Simulation summary

[optB88-vdW] AsGa (P63/mmc, no. 194), on the lattice of AlAs: DOS within ~0.2 eV of E_F = 0.398 states/eV per atom, average Fermi velocity = 8.396 10⁵ m/s